r2SCAN+rVV10 predicts that the Pb(001)/HfGeO4(112) interface has an equilibrium interface separation deq of 1.89 Å.